Q: What does DFT-LDA give for polar orthorhombic HfO2 (space group 29) with cation-site Mg at 6.25% and compensating O vacancies on 3.12% of the O sublattice ((001) film, -2% biaxial strain, Hf30Mg2O62 SQS cell, single domain, axis 1 = long axis, axis 3 ∥ P (fluorite reference)) (remark: not checked against measurements)?
A: The piezoelectric constant e33 is -0.11 C/m², the piezoelectric constant e31 is 0.69 C/m², the piezoelectric constant e32 is -1.14 C/m², the piezoelectric constant e15 is 0.42 C/m² and the piezoelectric constant e24 is 1.14 C/m².

Task: estimate the binary-encounter-Bethe (BEB) theory on G0W0 levels//ωB97X-D3(BJ) result for gaseous Ru(PF3)4 (name: tetrakis(trifluorophosphine)ruthenium) (remark: not checked against measurements).
Answer: electron-impact ionization rate coefficient (Maxwellian electrons, kT = 2 eV) 5.5e-16 m³/s, electron-impact ionization rate coefficient (Maxwellian electrons, kT = 3 eV) 4e-15 m³/s, electron-impact ionization rate coefficient (Maxwellian electrons, kT = 5 eV) 2.6e-14 m³/s and electron-impact ionization rate coefficient (Maxwellian electrons, kT = 10 eV) 1.5e-13 m³/s

Q: What does DFT (r2SCAN) give for V_O–H complex near the a-HfO2/a-SiO2 interface, model 2 (1.0 angstroms inside the HfO2 (amorphous) from interface 1) (remark: one site in one model; a lower structure may be missing; not checked against measurements)?
A: The binding energy (positive if bound) relative to a free H atom (Fermi level at mid-gap of amorphous HfO2) is 3.14 eV.

Q: What does PBEsol ΔSCF on r2SCAN+rVV10 geometries give for an O atom (in C4FeO4; bonded to C; 3.8 Å above the adsorbate-free surface's top heavy atom; one of 2 alike) of the adsorbed product of the step Fe(CO)5 → Fe(CO)4* + CO on hydroxylated α-Al2O3(0001) surface with 15.3 bridging OH groups per nm² (adsorbate coverage of 0.73 per nm²) (remark: not checked against measurements; the product may have lower forms; less sure, as electrons probably drifted into a level that the hole pulls down)?
A: The core-level O 1s binding-energy shift (relative to O bonded to C in gaseous Fe(CO)5, a mean over 5 such atoms) is -2.60 eV.

Task: estimate the DFT (r2SCAN) result for a Zn atom (bonded to 4 O; 3.69 Å from the defect) at an O vacancy (charge +2; the missing O was bonded to 1 In and 2 Zn; nearest metals Zn at 2.1 Å, Zn at 2.1 Å, In at 2.5 Å, In at 3.4 Å and Zn at 3.5 Å) in amorphous indium-zinc oxide (1:1 In:Zn) (remark: such values missed their lab check; a learned potential made the glass).
Answer: quadrupole coupling C_Q of ⁶⁷Zn 24.5 MHz and field-gradient asymmetry η 0.77

Q: What does HSE06 on r2SCAN geometries give for a Ga atom (bonded to 5 O; to 4 O without the defect; 2.63 Å from the defect) at interstitial H (charge -1; as H on metal; nearest metals Ga at 1.7 Å, Ga at 1.8 Å, Ga at 2.6 Å, Ga at 2.9 Å and Ga at 3.2 Å) in glassy Ga2O3 (remark: such values missed their lab check; a learned potential made the glass; usually not the lowest form at this charge)?
A: The quadrupole coupling C_Q of ⁷¹Ga is 13.3 MHz.

Task: estimate the harmonic transition-state theory on rev-vdW-DF2 result for the surface reaction H2O2(ads) + Cl(ads) → OOH(ads) + HCl(ads) on Rh(111) bearing 6.0 preadsorbed Cl per nm² (A = 1.01 nm²) (remark: this method missed its lab check on clean surfaces' barriers; an adsorbed state may be short-lived; only an estimate, as no saddle converged).
Answer: log10 of the forward rate constant in s⁻¹ (200 °C, per site at unit coverages) 3.3, log10 of the forward rate constant in s⁻¹ (300 °C, per site at unit coverages) 4.7, log10 of the forward rate constant in s⁻¹ (400 °C, per site at unit coverages) 5.7 and log10 of the backward rate constant in s⁻¹ (300 °C, per site at unit coverages) 12.7

Q: What does r2SCAN+rVV10 give for wurtzite AlN with Zn on 25% of the cation sites and Sn on 25% of the cation sites (stress-free, one quasi-random Al24Zn12Sn12N48 cell, uniform polarization reversal through the layered hexagonal structure)?
A: The volume per cation site (at the transition state) is 22.75 Å³, the c/a ratio (at the transition state) is 1.323 and the calculated band gap (at the transition state) is 0.6 eV.

Q: What does HSE06 at r2SCAN's lattice give for a vacancy on the Zn sublattice complexed with a Si-on-Zn substitution (V_Zn–Si_Zn) in wurtzite zinc oxide (charge state 0, C1 symmetry) (remark: further local modes may be missing)?
A: The mean distance from Si to 4 O neighbours (for the defect's Si) is 1.653 Å.

Q: What does hybrid DFT (HSE06) give for a V_O–2H complex near the o-Hf0.5Zr0.5O2(100)/a-Al2O3 interface (0.0 angstroms inside the Al2O3 (amorphous) from interface 1) (remark: one site in one model; a lower structure may be missing; the passivant doesn't stay bonded at the defect; a nearby site is lower; a lower state of another sort isn't counted; its depth differs with its charge; not checked against measurements)?
A: The binding energy (positive if bound) relative to 2 separate atoms of interstitial H 6.5 Å into the orthorhombic Hf0.5Zr0.5O2 (Fermi level at the VBM of orthorhombic Hf0.5Zr0.5O2) is 0.47 eV.

Task: estimate the DFT (r2SCAN) result for a Re-on-C substitution (Re_C) in 3C-silicon carbide (F-43m) (charge state +1, 2 unpaired electrons, off-center Re).
Answer: on-site force constant of Re (softest direction) 14.4 eV/Å², on-site force constant of Re (intermediate direction) 35.8 eV/Å² and on-site force constant of Re (stiffest direction) 35.8 eV/Å²

Q: What does LAK ΔSCF on r2SCAN geometries give for amorphous indium-zinc oxide (5:1 In:Zn) (quenched, defect-free, sample ID 4) (remark: such values missed their lab check; a learned potential made the glass)?
A: The change in the mean binding-energy difference O 1s less In 3d (relative to crystalline In2O3) is -0.20 eV and the change in the mean binding-energy difference O 1s less Zn 2p (relative to crystalline ZnO) is -0.53 eV.

Task: estimate the ωB97M-V/SMD//B3LYP-D4 with 12 explicit outer waters result for the solution-phase exchange [MoO2(C6H4O2)(OH)(H2O)]⁻ + C6H6O2 ⇄ [MoO2(C6H4O2)(C6H5O2)(H2O)]⁻ + H2O (solvent: water) (ligand, in any protonation state: catecholate) (remark: not checked against measurements, and ωB97M-V/SMD's mean absolute error on binding constants is 2.5 log units).
Answer: log10 of the equilibrium constant at 25 °C 2.0 and standard Gibbs energy of reaction at 25 °C -11.2 kJ/mol

Task: estimate the DFT (r2SCAN) result for B on Si's site with added H near the interface of HfO2/SiO2 on Si0.75Ge0.25(001) strained to Si (0.0 Å into the Si0.75Ge0.25 from interface 1, the upper (001) face of Si0.75Ge0.25 against SiO2) (remark: one site in one model; shallow levels aren't counted).
Answer: stable charge across the gap of Si0.75Ge0.25 0.00 e

Q: What does DFT (r2SCAN) give for a Ga atom (bonded to 4 O; 3.12 Å from the defect) at an O vacancy with one H 2.9 Å away (charge -1; as H on metal; the missing O was bonded to 3 Ga; the metals nearest to the vacant site are Ga at 1.5 Å, Ga at 1.6 Å, Ga at 2.1 Å, Ga at 3.1 Å and Ga at 3.5 Å) in amorphous gallium-zinc oxide (5:1 Ga:Zn) (remark: such values missed their lab check; a learned potential made the glass; metals trap two of the electrons)?
A: The quadrupole coupling C_Q of ⁷¹Ga is -23.8 MHz and the field-gradient asymmetry η is 0.61.

Task: estimate the rev-vdW-DF2 result for the band of the antisymmetric C-H stretch of CH3 bonded to C (2 modes per cell) at the reacting site after the step O-H* + Si(nPr)Cl3 → O-Si(nPr)Cl2* + HCl on hydroxylated m-HfO2(-111) with 2.3 terminal and 2.3 bridging OH groups per nm² (simulation cell of 1.3 nm²) (remark: not checked against measurements; the product may have lower forms).
Answer: infrared intensity (per cell, field normal to the surface) 1.2 km/mol